Calculated properties

r²SCAN+D3(BJ) gives hexagonal CdHOBr (P6_3mc, hexagonal) (+4.5% equibiaxial strain in (0001)) (remark: without LO-TO splitting) a highest phonon wavenumber at q = 0 (without LO–TO splitting) of 3710 1/cm.
rVV10 gives orthorhombic CN2OS2 (P2_12_12_1, orthorhombic) (under an applied pressure of 2 GPa) (remark: without LO-TO splitting) a highest phonon wavenumber at q = 0 (without LO–TO splitting) of 2140 1/cm.
PBEsol gives cubic YMgZnAl (F-43m, cubic) (under an applied pressure of 1.5 GPa) an average volume per atom of 19.4 Å3/atom.
r2SCAN gives RbMgAs (P4/nmm) a theoretical density of 3.567 g/cm3, an average nearest-neighbor distance of 3.001 Å, an a-axis length of 4.603 Å, a c-axis lattice parameter of 8.115 Å and a ⟨d⟩ from the As site to its 4 NNs of 2.721 Å.
PET-OMAD-S (machine-learned potential) predicts that tetragonal Ti3Pt3Ge2Si (I-4m2, tetragonal) has an elastic stiffness coefficient c44 of 80.94 GPa, a Poisson's ratio (Voigt–Reuss–Hill average) of 0.329, a v_L (polycrystal) of 5.000 km/s, a transverse acoustic velocity v_T in polycrystalline form of 2.525 km/s and a Debye characteristic temperature from elastic data of 327.6 K.
r2SCAN gives tetragonal Hf2TiNbN (P4/mmm, tetragonal) a calculated E_g of 0.00 eV.
r²SCAN+SOC predicts that monoclinic Sc6AsPS4 (C2/m, monoclinic) has an average volume per atom of 18.4 Å3/atom.
PBEsol gives tetragonal Ag2ScBSe4 (I-4, tetragonal) a m_h* (harmonic average over directions) of 1.756 m0, a VRH shear modulus G of 11.12 GPa, a modulus of elasticity (Hill average) of 31.64 GPa, an elastic stiffness coefficient c11 of 75.26 GPa and an elastic stiffness coefficient c12 of 61.21 GPa.